DFT results

crystal; symmetry; case; theory; remark; result
Ga7P6As; R3, rhombohedral; Sb on the P site (site 1 of 2), on 1 of 12 sublattice sites; DFT (LDA); -; "calculated maximum gap around the Fermi energy 1.038 eV; calculated HOMO-LUMO gap 1.038 eV"
UBiTe; P4/nmm, tetragonal; neutral U monovacancy, supercell size: 24 atoms, reference: pure elements; DFT-PBEsol; -; E_f 0.61 eV
Y2STeSe; Cm, monoclinic; -; rev-vdW-DF2; -; cell volume per atom 29.1 Å3/atom
TiMo7; P4/mmm, tetragonal; neutral Mo monovacancy (site 3 of 4), cell size N_atoms = 32; DFT (r2SCAN); -; density of states within about 0.4 eV of the Fermi energy 0.680 states/eV per atom
VMoO5; Cm, monoclinic; Se on the O site (next to 1 Mo), on 1 of 20 sublattice sites; DFT (r2SCAN); -; energy of substitution 3.49 eV
PdAuAl4; P4/mmm; (101) surface, 3.4 Å film; DFT (LDA); doubtful; work function 4.44 eV
Lu4Te3S2O2; C2, monoclinic; -; DFT-PBEsol; -; cell volume per atom 23.5 Å3/atom
Zr2TiNb3N6; P3m1, trigonal; C on the N site (site 3 of 6), on 1 of 24 sublattice sites; DFT-PBEsol; -; density of states within about 0.4 eV of the Fermi energy 0.368 states/eV per atom
In6GaN2As5; Cm, monoclinic; Cd on the In site (site 2 of 6), on 1 of 18 sublattice sites; DFT (r2SCAN); -; density of states within about 0.4 eV of the Fermi energy 0.130 states/eV per atom
Sr2SnI6; C2/m, monoclinic; nanosheet, number of layers: 2; optB86b-vdW; -; electron affinity χ 3.80 eV
SrIr4In6; I-42m, tetragonal; (001)-oriented surface, film 5.0 angstroms in thickness; DFT (r2SCAN); -; "mean nearest-neighbour (NN) spacing 2.796 Å; film thickness (nucleus to nucleus) 4.172 Å; separation of the closest pair of atoms 2.643 Å"
La2PdNi3As4; P-4m2, tetragonal; -; DFT (r2SCAN); -; density of states within about 0.4 eV of the Fermi energy 0.467 states/eV per atom
Cu2Al3; P-3m1, trigonal; Zr on the Al site (6-fold site), on 1 of 27 sublattice sites; PET-OMat-S (machine-learned potential); -; energy of substitution 0.85 eV
Be2CdSe3; Fdd2, orthorhombic; (010)-oriented surface, film 17.4 angstroms in thickness; HSEsol; -; calculated bandgap energy 3.25 eV
Ba3MoWO9; R3c; -; hybrid DFT (HSE06); -; enthalpy of mixing ΔH_mix from the R-3c end members Ba3W2O9 and Ba3Mo2O9 -1.272 meV/atom
RuCo4Ni2; I4mm, tetragonal; -; DFT-PBEsol; -; "density of states within about 0.2 eV of the Fermi energy 1.263 states/eV per atom; spin polarisation in the vicinity of the Fermi level -46.51 %; highest spin magnetic moment among all atomic sites 1.720 μB"